First-principles data

Sc4Cu3Ag (Im-3m)
functional: r2SCAN meta-GGA
remark: doubtful: it includes the strain energy of another functional's geometry
ΔEf: -0.26 eV per atom

Ta2AlC (R3m)
functional: HSE06 hybrid DFT
remark: doubtful: it includes the strain energy of another functional's geometry
ΔEf: -0.65 eV per atom

ZrSc2Fe3Pt6 (C2/m)
functional: DFT-LDA
remark: doubtful: it includes the strain energy of another functional's geometry
ΔEf: -0.73 eV per atom

Zn3SeTe2 (Imm2)
functional: DFT (PBEsol)
ΔEf: -0.48 eV per atom

Cs4AgAuPAs (Cm)
functional: optB88-vdW
ΔEf: -0.52 eV per atom

Mg5HgO6 (C2/m)
functional: r2SCAN meta-GGA
ΔEf: -2.43 eV per atom

Sn2Ge5Si (R3m)
functional: PET-MAD-S 1.6 (machine-learned potential)
ΔEf: 0.11 eV per atom

VRh3Ga2 (P4/mmm)
functional: PET-OMat-S (machine-learned potential)
ΔEf: -0.56 eV per atom

BiSb3S4F4 (Pm)
functional: PET-MAD-S 1.6+D3(BJ) (machine-learned potential)
ΔEf: -1.34 eV per atom

V3Mo3Sb2 (R32)
functional: TM
ΔEf: -0.25 eV per atom

Nb3Pd (Pm-3n)
functional: r2SCAN meta-GGA
ΔEf: -0.17 eV per atom

SrPb2Bi (P4/mmm)
functional: PET-MAD-S 1.6 (machine-learned potential)
ΔEf: -0.50 eV per atom

CsOsF6 (R-3)
functional: HSE06 hybrid DFT
ΔEf: -2.33 eV per atom

Ga3AlAs4 (Pmm2)
functional: r2SCAN meta-GGA
ΔEf: -0.50 eV per atom

AgCuHgSiS4 (I-4)
functional: MS1
remark: doubtful: it includes the strain energy of another functional's geometry
ΔEf: -0.33 eV per atom

BaSr2In3Sn3H3 (R3)
functional: r2SCAN meta-GGA
ΔEf: -0.52 eV per atom